c-indium(III) oxide, Zn–F defect pair (ZnIn–FO), charge +1, spin 1/2, on the In site with 6 O at a mean 2.19 Å, about C1 symmetry, nucleus: In with 6 O at 2.12 to 2.26 Å, 3.86 Å from the atom with the most spin by DD-PBE0 on HSE06 geometries => ¹¹⁵In nuclear quadrupole coupling constant 157 MHz, net unpaired spin inside the atomic Voronoi polyhedron -0.004 electrons